Calculated properties

Q: What does r²SCAN on HSE06 geometries give for a N_i center in alpha-quartz SiO2 (charge -2, spin 1/2, about C1 symmetry, nucleus: O with 2 Si at 1.71 to 1.76 Å, part of the defect, 2.14 Å from the atom with the most spin) (remark: this charge is never the stable one; in a test radical the isotropic part was over 25% off the all-electron value)?
A: The isotropic ¹⁷O HFCC is -37.1 MHz and the ¹⁷O axial hyperfine parameter b with A∥ = a + 2b is -46.2 MHz.

Q: What does HSE06 on r²SCAN geometries give for an H atom (neighbours Ga at 1.56 Å (which has 3 O), Zn at 1.98 Å (4 O), Zn at 2.03 Å (4 O); nearest O at 2.36 and 2.45 Å) at an O vacancy holding one H (charge 0; as H on metal; the missing O was bonded to 2 Ga and 2 Zn; nearest metals Zn at 1.8 Å, Ga at 1.9 Å, Zn at 2.2 Å, Ga at 2.3 Å and Ga at 3.2 Å) in amorphous Ga-Zn oxide (Ga:Zn = 5:1) (remark: a learned potential made the glass; this form is never the stable one in HSE06)?
A: The atomic s spin population ρ_s in the PAW sphere is 0.002 electrons.